Simulation summary

ZrPd6Au2(100) surface (C2/m, #12), t_film = 12.6 Å by SevenNet-0 (machine-learned potential) -> surface energy 1.24 J/m2